formula, symmetry, case, method, atomic volume [Å^3/atom]
Bi2O2Te, I4/mmm, biaxially strained by -1.6% in the (110) plane, HSE06 hybrid DFT, 20
Al2SSe2, Cc, biaxially strained by +1% in the (010) plane, PET-MAD-S 1.6 (machine-learned potential), 25
Ta5NbCN2, P3m1, -, SCAN, 13
BaNi2P2, I4/mmm, at 3 GPa, HSE06 hybrid DFT, 18
TaNiCu2, P4mm, -, r2SCAN meta-GGA, 13
CaMnAgGe2, F222, -, GGA-PBEsol, 19
LiInTe2, P3m1, -, WC, 29
NbW2S4Te2, Cm, P = 1.5 GPa, r2SCAN+rVV10, 20